Calculated properties

Task: estimate the DFT (PBEsol) result for the band of the Ru-O stretch of O bonded to Mo and Ru (mixed with the Mo-Cl stretch of Cl bonded to Mo; the higher in wavenumber of 2 such; one mode per cell) at the reacting site before the step MoO2Cl* → MoO2* + Cl* (earlier: MoO2Cl2 dissociates at its bond to Cl) on bare (0001)-oriented Ru (cell area 1.0 nm²) (remark: not checked against measurements).
Answer: IR band intensity per simulation cell (electric field along the surface normal) 17 km/mol

Task: estimate the r2SCAN+rVV10 result for the band of the antisymmetric C-H stretch of CH3 bonded to N (the lower in wavenumber of 2 such; 2 modes per cell) at the reacting site before the step O-Hf(C5H5)(NMe2)(OH)* + H2O → O-Hf(C5H5)(OH)2* + HNMe2 (earlier: HfCp(NMe2)3 binds at O-H and loses NMe2 as HNMe2, then H2O replaces the grafted group's NMe2 with OH, releasing HNMe2) on low-cristobalite SiO2(101) (single-silanol coverage: 4.9 nm⁻²) (cell area 1.6 nm²) (remark: not checked against measurements).
Answer: IR band intensity per simulation cell (electric field along the surface normal) 30 km/mol

Task: estimate the DFT (PBEsol) result for the band of the Ge-Si stretch of SiH2 bonded to C and Ge (one mode per cell) at the reacting site after the step SiH3CH3(g) → SiH2CH3* + H* (at two bonded surface atoms (bare Ge and bare Ge)) on otherwise hydrogen-covered silicon (110) face (cell area 1.3 nm²) (remark: not checked against measurements; the product may have lower forms; less sure, as it couples to atoms that were held).
Answer: IR band intensity per simulation cell (electric field along the surface normal) 0.0 km/mol

Task: estimate the rev-vdW-DF2 result for the band of the Si-N stretch of NH2 bonded to Si (mixed with the rock of CH3 bonded to Si; one mode per cell) at the reacting site after the step N-H* + SiMe3Cl → N-SiMe3* + HCl on β-Si3N4(0001) with 6.0 NH2 and 6.0 NH per nm² (1.5 nm² cell) (remark: not checked against measurements; the product may have lower forms).
Answer: IR band intensity per simulation cell (electric field along the surface normal) 0.9 km/mol

Task: estimate the rev-vdW-DF2 result for the band of the in-plane vibration of H bonded to three Mo (mixed with the up-and-down vibration of H bonded to three Mo; the higher in wavenumber of 2 such; one mode per cell) at the reacting site before the step C5H5* + H* → CpH (earlier: CpH dissociates at a bond to H) on bare (110)-oriented Mo (cell area 1.1 nm²) (remark: not checked against measurements).
Answer: IR band intensity per simulation cell (electric field along the surface normal) 0.2 km/mol

Task: estimate the r2SCAN+rVV10 result for the band of the O-H stretch of weakly hydrogen-bonded OH bonded to two Hf (one mode per cell) at the reacting site after the step O-H* + O-HfCl3* → (O)2HfCl2* + HCl (earlier: HfCl4 binds at O-H and loses Cl as HCl) on amorphous HfO2 with 6.7 OH per nm² (1.2 nm² cell) (remark: not checked against measurements; one small patch, and a learned potential made the glass; the product may have lower forms).
Answer: IR band intensity per simulation cell (electric field along the surface normal) 76 km/mol

Q: What does rev-vdW-DF2 give for the band of the skeletal bend at C bonded to three C and Ru (mixed with the skeletal bend at CH bonded to two C and Ru; the 3rd highest in wavenumber of 4 such; 2 modes per cell) at the reacting site after the step Ru(EtCp)2 → C14H17Ru* + H* (Ru(EtCp)2 dissociates at a C-H bond of an ethyl's CH3) on O/Ir(111) at θ = 1/4 ML, fcc hollow sites, (2×2) (cell area 1.0 nm²) (remark: not checked against measurements; the product may have lower forms)?
A: The IR band intensity per simulation cell (electric field along the surface normal) is 1.3 km/mol.

Task: estimate the DFT (PBEsol) result for the band of the bend of OH bonded to two Al (the highest in wavenumber of 4 such; 4 modes per cell) at the reacting site after the step O-H* + MoF6 → O-MoF5* + HF on hydroxylated α-Al2O3(0001) surface with 15.3 bridging OH groups per nm² (cell area 1.4 nm²) (remark: not checked against measurements; the product may have lower forms; rough, from few k-points).
Answer: integrated IR absorption intensity per cell, summed over both in-plane polarisations 660 km/mol